{"compound": "BaPdSi3(101)", "space_group": "I4mm", "system": "terminated by half a layer of Ba, with Si and Si beneath", "method": "r²SCAN", "work function φ [eV]": 2.39}